Computed values

HSE06 predicts that CF on S's site in free-standing monolayer 2H-WS2 (remark: depends on the cell's size; such values missed their lab check) has a charge-state transition level (+/0) referenced to the VBM of -0.22 eV, a charge-state transition level (+/0) under the CBM of 2.59 eV and a vacuum-aligned ε(+1/0) of -6.34 eV.
ωB97M-V/SMD//B3LYP-D4 gives the reaction of the NH2O⁻ ion with SiH2(GeH3)-H (a cluster model of SiGe) in water that breaks the Si-H bond (1 M etchant, 3 more waters treated explicitly, associative channel) (remark: this method missed its lab check) a ΔG‡(25 °C, largest rise from reactants or any earlier minimum) of 71.0 kJ mol⁻¹, a common logarithm of the transition-state theory (TST) rate per bond per second in 1 molar etchant at 25 °C of 0.4 and a log k2 (Eyring, per bond, k2 in M⁻¹ s⁻¹, 25 °C, infinite dilution) of 0.4.
RPBE on r2SCAN+rVV10 geometries gives one iron atom on free-standing monolayer 1H-MoSe2 with a vacancy of one molybdenum and three of its selenium neighbours (cut from the upper face) (remark: the same calculation in r2SCAN+rVV10 missed its lab check) an Eb at the lowest-energy site, relative to the free atom (positive = bound) of 4.58 eV, a transition-state energy for penetration relative to the free atom of -4.34 eV, a ΔE_min (ref. adatom on pristine sheet) of -3.41 eV and a transition-state energy of through-layer migration, adatom on the pristine layer as reference of -3.17 eV.
TASK gives an O vacancy near the interface of SiO2 on Si(110) (4.3 Å into the amorphous SiO2 from interface 1, at a site bonded to 2 Si) (remark: one site in one model; shallow levels aren't counted) a thermodynamically stable charge state across the entire band gap of Si of 0.00 e.
r2SCAN with semicore states gives an O atom (bonded to 2 Ga and 1 Zn at 1.85 to 2.00 Å) in amorphous In-Ga-Zn-O (In:Ga:Zn = 1:1:2) (pristine structure from quench run 8) (remark: such values missed their lab check; a learned potential made the glass) a C_Q(¹⁷O) of 4.63 MHz.
HSE06 predicts that Ta on the Hf site in ordered Hf0.5Zr0.5O2 (space group Pc) (μ_tot(q = +1) = 0 μB, μ_tot(q = 0) = 1 μB) (remark: such values missed their lab check) has an energy released on relaxing charge state +1 from the equilibrium geometry of charge state 0 to its own of 0.93 eV, a Huang–Rhys factor for lattice relaxation after the charge-state change 0 → +1, evaluated in charge state +1 of 17, a ħω_eff, charge state q = +1, along the +1/0 configuration coordinate of 48 meV, an energy released on relaxing charge state 0 from the equilibrium geometry of charge state +1 to its own of 0.84 eV, a Huang–Rhys factor for lattice relaxation after the charge-state change +1 → 0, evaluated in charge state 0 of 16 and a ħω_eff, charge state q = 0, along the +1/0 configuration coordinate of 46 meV.
r2SCAN+rVV10 gives a 2-atom Fe cluster on bare GaAs(110) (lowest heaped or upright form) (remark: an atom lies within the surface) a minimum Fe–Fe distance within the cluster of 2.41 Å, a nearest-neighbour distance to surface Ga of 2.43 Å, a qB(cluster) of 0.90 e, a net Hirshfeld spin moment of the cluster of 5.8 μB and a cluster–substrate binding energy excluding the relaxation of the detached cluster (positive = bound) of 4.04 eV.
PBEsol predicts that Pr-doped tetragonal (P42/nmc) HfO2 with Pr on 18.8% of cation sites and compensating vacancies on 4.69% of O sites (stress-free, Hf26Pr6O61 SQS supercell, one configuration) (remark: the same calculation in r2SCAN+rVV10 missed its lab check; the tetragonal cell is distorted, and is tetragonal only on average; nearer to cubic than to tetragonal) has a direction-averaged clamped-strain static permittivity of 30.4, a lowest principal low-frequency permittivity at constant strain, electronic plus ionic of 26.7, an intermediate principal static dielectric constant at constant strain of 28.5 and a greatest principal value of the static relative permittivity tensor at zero strain change of 35.9.
HSE06 (partly with r2SCAN force constants) + T-matrix and Boltzmann transport predicts that C on the In site in InP (q = -1, C relaxed off-site, no electron–phonon scattering, defect density 1e20 cm⁻³) (remark: the same calculation in r2SCAN missed its lab check on dopants that give free carriers; the defect's scattering is probably a little low; rough, as its electronic state depends on the k-points) has a 300 K lattice thermal conductivity with phonon MFPs boundary-limited to 20 nm of 3.24 W/m-K, a 300 K lattice thermal conductivity with phonon MFPs boundary-limited to 100 nm of 6.20 W/m-K and a 300 K lattice thermal conductivity with phonon MFPs boundary-limited to 1000 nm of 11.5 W/m-K.
r2SCAN+rVV10//rev-vdW-DF2 gives the reaction HCHO* → HCO* + H* on Ru(0001) precovered with 1.3 DMBD per nm² (1.59 nm² cell, dmbd: 2,3-dimethylbutadiene) (remark: the same calculation in rev-vdW-DF2 missed its lab check on clean surfaces' barriers; an adsorbed state may be short-lived) an activation barrier for the back reaction starting from separately adsorbed products of 0.44 eV.
PBEsol on HSE06 geometries gives Y on the Hf site next to W on the Hf site in monoclinic HfO2 (charge 0, spin 1/2, about C1 symmetry, nucleus: Hf with 7 O at 2.04 to 2.23 Å, 3.4 Å from the atom with the most spin) (remark: hardly checked against measurements for such a metal; the isotropic part lacks core polarization) an isotropic component of the ¹⁷⁷Hf hyperfine tensor of 31.1 MHz and a ¹⁷⁷Hf dipolar HFC A_dip (A∥ = A_iso + 2A_dip) of 1.07 MHz.
r2SCAN+rVV10 predicts that one Se atom on free-standing monolayer h-BN with a four-atom hole (one N and its three neighbours) (remark: r2SCAN+rVV10 missed the one such barrier measured; bonds of the sheet break open; the top is no saddle, but the path's highest minimum) has a transition-state energy for permeation relative to the free atom of -6.02 eV and a transmission transition-state energy referenced to the adsorbed atom on the undefected layer of -5.57 eV.
LAK with a full core hole on r2SCAN geometries predicts that an O atom (neighbours Zn at 1.98 Å (which has 4 O), Zn at 2.10 Å (4 O), In at 2.20 Å (6 O), In at 2.31 Å (5 O)) in amorphous oxide of In and Zn in the atomic ratio 1:1 (defect-free, melt-quenched sample 5, broadened by 1 eV, energy scale aligned to the experimental peak of ZnO) (remark: not checked against measurements; a learned potential made the glass) has a peak absorption cross section at the oxygen K edge (1st peak out of 3) of 1.13 Mb, an oxygen K-edge photoabsorption cross section at peak 2 of 3 of 0.68 Mb and an absolute height of the 3rd of 3 oxygen K-edge absorption peaks of 0.41 Mb.
binary-encounter-Bethe (BEB) theory on G0W0 levels//ωB97X-D3(BJ) predicts that gaseous Al(acac) (name: (acetylacetonato)aluminium) (remark: this method missed its lab check) has a maximum total electron-impact ionization cross section of 18.8 Å².
r2SCAN on r2SCAN+rVV10 geometries predicts that the reaction Si-O + HBr → Si-Br + H-O of one molecule with one Si-O bond in methyl-terminated OSG (SiCOH) with Me/Si ≈ 0.33 (Si30C10O55H30 cell) (a single typical 1.62 Å bond between the attacked Si (bound to 4 O) and the leaving O (bound to 2 Si, bond angle 137°)) (remark: not checked against measurements; the glass is a bond-switching model) has an encounter complex energy relative to the infinitely separated molecule and glass of 0.27 eV.
ωB97X-D3(BJ) gives the gas-phase ligand exchange AlH(CH3)2 + TiCl4 → AlH(CH3)Cl + Ti(CH3)Cl3 a TS entropy at 298 K and 1 bar relative to the separated reactants, singlet path of -162.9 J/(mol K) and a ΔZPE‡, singlet, vs. separated reactants of 4.4 kJ mol⁻¹.
r2SCAN on HSE06 geometries predicts that Be on Ga's site next to Fe on Ga's site in β-Ga2O3 (space group C2/m) (charge -1, spin 5/2, on the Ga site with 4 O at a mean 1.84 Å and the Ga site with 6 O at a mean 2.00 Å, about C1 symmetry, nucleus: O with 2 Ga at 1.83 Å and 1 Fe at 1.97 Å, 1.97 Å from the atom with the most spin) has a ¹⁷O quadrupole coupling constant of 5.78 MHz and a spin density integrated over the atom's Voronoi cell of 0.116 electrons.
BEEF-vdW on rescaled rev-vdW-DF2 geometries predicts that the Pd_Al defect in the topmost plane of the Al-terminated (110) surface of Al3Ti (remark: the same calculation in rev-vdW-DF2 missed its lab check on pure metals) has a Pd_Al defect formation energy with chemical potentials from solid Pd and solid Al of -0.38 eV and a segregation energy ΔE_seg referenced to a like site 5.4 Å beneath the surface (negative values favour this site) of -0.30 eV.
HSE06 gives the Cu interstitial next to Ga on the Al site in corundum (Al2O3) (charge +2, spin 1/2, about C1 symmetry, nucleus: O with 4 Al at 1.90 to 2.10 Å and 1 Cu at 2.00 Å, 2.0 Å from the atom with the most spin) a smallest-magnitude principal value of the ¹⁷O hyperfine tensor of -8.35 MHz, a ¹⁷O HFC principal value Aii (second largest in magnitude) of -8.44 MHz, a principal component of A(¹⁷O) with the largest absolute value of -34.1 MHz and a core correction A1c to the ¹⁷O Fermi-contact hyperfine coupling of 6.19 MHz.
rev-vdW-DF2 gives the reaction Rh(acac)(cod)* → Rh(cod)* + acac* on Rh(211) precovered with 5.6 CH3 per nm² (1.78 nm² cell, acac: acetylacetonate, cod: 1,5-cyclooctadiene) (remark: the barrier may be too high, as the path starts above the reactants' lowest state; DFT didn't follow the whole path) a Rh-O separation at the saddle point for the dissociating bond of 2.41 Å, an imaginary frequency of the transition state (magnitude, rigid slab) of 45 1/cm, a net adsorbate charge at the transition state from Bader analysis of -0.26 e and a ΔZPE‡ (forward) of 0.01 eV.
HSE06 ΔSCF on r2SCAN geometries gives an O atom (of a hydroxyl; neighbours Zn at 1.96 Å (which has 4 O), Zn at 2.02 Å (4 O), Zn at 2.27 Å (4 O); H at 0.990 Å; 0.99 Å from the defect) at interstitial H (charge +1; as a hydroxyl; nearest metals Zn at 2.3 Å, Zn at 2.5 Å, Ga at 2.6 Å, Zn at 2.8 Å and Ga at 2.9 Å) in amorphous oxide of Ga and Zn in the atomic ratio 1:2 (remark: a learned potential made the glass; includes a lasting rearrangement of the glass; without the cell's charged background, about 0.2 eV higher per unit of positive charge) an O 1s XPS binding energy shift vs. the mean over O atoms in the defect-free film of 0.94 eV.
rev-vdW-DF2 predicts that the reaction Al(CH3)2Cl* → Al(CH3)Cl* + CH3* on Al-terminated γ-TiAl(110) precovered with 17.5 F per nm² (1.37 nm² cell) (remark: the layer has a lower arrangement that the search missed; the barrier may be too high, as the path starts above the reactants' lowest state; the surface itself rearranges; the search may have missed a lower arrangement of the layer; may include a further rebuilding of the surface; DFT didn't follow the whole path) has an Al-C separation at the saddle point for the dissociating bond of 1.98 Å, an imaginary frequency of the transition state (magnitude, rigid slab) of 3 1/cm and a ΔZPE‡ (forward) of -0.02 eV.
HISS predicts that a vacant O site with 2 neighboring Hf exchanged for 2 La near the boundary between an amorphous HfO2 film and the underlying amorphous SiO2 (2.7 Å from interface 1 on the amorphous HfO2 side) (remark: one site in one model; the glass itself may hold the carrier; includes a wider rearrangement of the stack; the same calculation in HSE06 missed its lab check) has a Fermi level above the amorphous HfO2 VBM at which charge states 0 and -1 have equal formation energy of 5.62 eV and a Fermi level above the amorphous HfO2 VBM at which charge states -1 and -2 have equal formation energy of 6.08 eV.
RPBE//rev-vdW-DF2 gives Cu(P(CH3)3) adsorbed on Al-terminated θ-CuAl2(001) precovered with 10.9 Al per nm² (surface cell area 1.83 nm²) (remark: the same calculation in rev-vdW-DF2 missed its lab check on clean surfaces; the clean surface's cell may differ in width) an E_ads − E_ads(clean surface), positive if weaker of -0.33 eV.
r2SCAN gives decohesion at a (001) layer of fluorine atoms substituting for silicon in MoSi2 (space group I4/mmm) (C11b structure, 2.44 F per nm² or 1 per 4 primitive cells of the plane, neutral cell, cut between atomic planes 1.33 Å apart, with Si outermost on both sides, with F in the crystal before cleaving) a F Bader charge of -0.78 e, a minimum F-Mo distance of 2.168 Å and a dilation normal to the plane of the sheet of 0.06 Å.
r2SCAN+rVV10 gives the reaction I* + H* → HI(g) (recombinative desorption) at an adatom and the nearest rest atom (Ge-I and Sn-H) on otherwise clean Ge(111)-2×2 with adatoms (1.66 nm² cell) (remark: not checked against measurements) a net reaction energy to the desorbed, separated products of 1.33 eV, a ΔE(ads. products), pre-desorption reaction energy of 0.98 eV and an E_des of the gaseous product of 0.35 eV.
r2SCAN+rVV10 gives zincblende Al0.75Sc0.25N with 2.08% of the cations replaced by Ca and 2.08% of the anions by O (stress-free, Al35Sc12CaN47O SQS supercell, one configuration) (remark: not checked against measurements) an a-axis length of 4.505 Å.
LAK on r2SCAN geometries predicts that rutile GeO2 (P42/mnm) doped with H on 2.08% of the O sites (1.5×10²¹ cm⁻³) (periodic dopants in the neutral charge state, lattice vectors of the r2SCAN-relaxed undoped host, spin-orbit effects omitted) (remark: not checked against measurements) has a Fermi energy measured from the bottom of the conduction band in the dopant-free host with as many added electrons and a uniform neutralizing background of 1.265 eV.
transition-state theory with Eckart tunneling on CCSD(T)//ωB97X-D3(BJ) gives the gas-phase oxidative addition of HF to PtCl2(CO) to form PtHCl2F(CO) (remark: the same calculation in ωB97M-V missed its lab check on rates; may be far slower at low pressure; its basis overbinds saddles with such heavy atoms, so the barrier is probably too low) a log10(k∞/cm³ molecule⁻¹ s⁻¹) at 100 °C of -29.3, a log10(k∞/cm³ molecule⁻¹ s⁻¹) at 200 °C of -25.9, a log10(k∞/cm³ molecule⁻¹ s⁻¹) at 300 °C of -23.6 and a log10(k∞/cm³ molecule⁻¹ s⁻¹) at 400 °C of -21.9.
rev-vdW-DF2 gives the band of the antisymmetric deformation of CH3 bonded to C (4 modes per cell) at the reacting site after the step O-SiMe3* + AlMe2(OiPr) → O-AlMe(OiPr)* + SiMe4 (earlier: SiMe3(NMe2) binds at O-H and loses NMe2 as HNMe2) on SiO2(101) (α-cristobalite, 4.9 single silanols/nm²) (cell area 1.6 nm²) (remark: not checked against measurements; the product may have lower forms) an IIR per cell (E ⊥ surface) of 2.5 km/mol.
r2SCAN+rVV10 on rev-vdW-DF2 geometries predicts that an ordered monolayer of the thiol C4H10S (R-SH → RS* + H*, R = butyl, H* on a surface anion) on bare GaN(10-10) (remark: not checked against measurements; a small difference, which magnifies errors) has a ΔE_rxn per additional molecule for a coverage change from 2.43 to 3.04 nm⁻² (exothermic if negative) of -3.3 eV and a ΔE_rxn per additional molecule for a coverage change from 3.04 to 4.06 nm⁻² (exothermic if negative) of -2.9 eV.
PBEsol ΔSCF on r2SCAN+rVV10 geometries predicts that a surface Ti atom (bonded to 8 Si, and to Cl of the adsorbate; level with the adsorbate-free surface's top heavy atom; one of 2 alike) beside reacted SiMe2Cl2 (split into C2H6ClSi (on Si and Ti) and Cl (on Ti)) on clean C54-TiSi2(001) slab (at a coverage of 0.64/nm²) (remark: its lab check passed, but had no case like this; the thin slab distorts; the surface is metastable, as it has a lower form; its calibration, in a metal, may not carry over; other products may be lower) has a Ti 2p3/2 core-level binding energy relative to EF (calibrated against one experimental peak) of 453.94 eV.